Formula; Symmetry; Case; Method; Remark; Result; experiment
GaAl3SbAs3; P3m1; -; DFT-PBEsol; -; frequency of the lowest Γ-point optical mode (negative values denote imaginary frequencies) 44.61 cm⁻¹; -
CaZn2N2; P-3m1; -; DFT-PBEsol; -; volume 12.1 Å3/atom; -
WMnO4; Cmmm; -; DFT-HSE06; -; ΔH_f -2.01 eV per atom; WMnO4 (monoclinic, P2/c): formation enthalpy = -1305 kJ/mol (298 K)
FePdPt2; P4/mmm; +0.75% uniaxial strain along [110]; PET-OMat-S (machine-learned potential); -; frequency of the lowest Γ-point optical mode (negative values denote imaginary frequencies) 101.7 cm⁻¹; -
K2PtSe2; Cmc21; -; DFT-r2SCAN; doubtful; directional harmonic mean hole mass ⟨1/m_h*⟩⁻¹ 2.252 m_e; -
BeZn4S3Te2; R3m; +1% biaxial strain parallel to (10-10); DFT-PBEsol; -; frequency of the lowest Γ-point optical mode (negative values denote imaginary frequencies) 33.55 cm⁻¹; -
Mg2Ni4AsP3; Amm2; -; rev-vdW-DF2; -; computed electronic band gap 0.00 eV; -
Ag2ZnTiTe4; I-4; -; SevenNet-l3i5 (machine-learned potential); -; ΔH_f -0.36 eV per atom; -
V2MoRu; P4/mmm; -; DFT-HSE06; without LO-TO splitting; highest optical phonon frequency at Γ 307 cm⁻¹; -
Ta2Ag3Pd; Pm; -; SevenNet-0 (machine-learned potential); -; "Hill shear modulus 36.61 GPa; Hill Young's modulus E_H 101.3 GPa; largest normal-mode wavenumber at the simulation cell's Brillouin-zone center 178.2 cm⁻¹; E_mix (ref. TaPd2 and TaAg2, both Cmcm) 12.58 meV atom⁻¹; Voigt-Reuss-Hill Poisson ratio ν_VRH 0.384; v_L (polycrystal) 3.913 km s⁻¹"; -
BeCd2Se3; Cc; -; DFT-PBEsol; -; ΔH_f -0.62 eV per atom; -
dicesium pentafluoroaluminate; P4/mmm; -; DFT-PBEsol; -; "frequency of the lowest Γ-point optical mode (negative values denote imaginary frequencies) 55.39 cm⁻¹; average electronic part of the relative permittivity 2.090; orientationally averaged refractive index in the long-wavelength limit 1.446; n_e − n_o 0.039"; -
Sr4La2AlInO2; I4/mmm; -; MACE-MPA-0 (machine-learned potential); -; volume 26.8 Å3/atom; -
Hg2STe; P3m1; -; CHGNet 0.3.0 (machine-learned potential); "doubtful: it relaxed to a cell whose proportions differ from the given one's by over 8%; without LO-TO splitting"; highest optical phonon frequency at Γ 225 cm⁻¹; -
Al4C2SSe; I-4; -; HSE12s; -; volume 15.6 Å3/atom; -
MgGeP2O8; C2/m; -; DFT (LDA); doubtful; directional harmonic mean hole mass ⟨1/m_h*⟩⁻¹ 1.802 m_e; -